{"formula": "amorphous InGaZnO4", "case": "Ga atom (bonded to 4 O; 3.45 Å from the defect) at an O vacancy (charge 0; the missing O was bonded to 1 In and 3 Zn; nearest metals In at 1.6 Å, Zn at 1.8 Å, Zn at 2.2 Å, Zn at 2.6 Å and In at 3.2 Å)", "xc": "LAK on r²SCAN geometries", "remark": "such values missed their lab check; a learned potential made the glass", "⁷¹Ga QCC (C_Q) [MHz]": 17.9}